Within HSE06 on r2SCAN+rVV10 geometries, a free-standing ZrO2 slab (parent phase: polar orthorhombic Pca21, orientation: (011), cation layers: 8) (polar axis [001], no adsorbates) (remark: not checked against measurements) is found to have an energy of the parent bulk crystal relative to the bulk monoclinic (P21/c) phase of 62.7 meV per cation.